YScInN3 (space group I4mm), (110) surface, 9.4 Å film | r2SCAN+rVV10 | calculated E_g (direct) 1.222 eV
Cd3Zn2Te5 (space group Imm2) | Stillinger-Weber (force field) | cell volume per atom 32 Å³ per atom
GeCu2O4 (space group I-42m) | DFT (PBE) | mean density of states in a window of roughly ±0.2 eV centred on E_F 0.480 states/eV per atom | Hill shear modulus 34.01 GPa | Hill-averaged Young's modulus 90.43 GPa | elastic modulus C11 224.0 GPa | elastic modulus C12 118.8 GPa | elastic modulus C13 62.50 GPa
LiGeNO (space group Pca21) | MACE-MPA-0 (machine-learned potential) | ΔH_f -1.3 eV atom⁻¹
Li2TaNbO6 (space group R-3) | DFT (PBE) | calculated largest energy gap near the Fermi level 2.795 eV | calculated HOMO-LUMO energy gap ΔE_HL 2.795 eV
TaMnGe4 (space group C2/m) | DFT (PBE) (remark: doubtful: it includes the strain energy of another functional's geometry) | ΔH_f 0.0 eV atom⁻¹
NbSeTe (space group P-6m2), neutral Nb vacancy (next to 6 Te), supercell of 24 atoms | PBE+D3(BJ) | mean outward displacement of first-shell atoms from the defect site -0.014 Å | maximum change in position of a host atom 0.077 Å
ZnSiN2 (space group P3m1), (11-20) surface, 6.2 Å film | DFT (PBE) | conduction band minimum below the vacuum level 4.1 eV
In3B2AlSb6 (space group P2), Si-for-Sb substitution (next to 1 B), 1-in-12 replacement | DFT (r2SCAN) | length of lattice vector a 5.907 Å | lattice constant b 6.213 Å | lattice constant c 9.367 Å | average distance from the impurity site to its closest neighbour 2.092 Å | change in cell volume per atom -2.538 %
Ga2PSb (space group Pmn21), (100) surface, 6.2 Å film | DFT (PBEsol) | calculated bandgap energy 0.6 eV
Mg6CrZnO8 (space group P4/mmm), P substituting for O (next to 4 Mg and 2 Zn), 1 in 16 | DFT-LDA (remark: doubtful: it includes the strain energy of another functional's geometry) | substitution energy E_sub 6.7 eV
Ca3AsSb (space group Pm-3m) | HSE06+D3(BJ) | calculated bandgap energy 1.1 eV